Computed values

compound  space group  method  shear modulus [GPa]  Young's modulus [GPa]
TlCsO2  #194  r2SCAN  22  60
Sn4Au2Pt  #166  r²SCAN+rVV10  10  30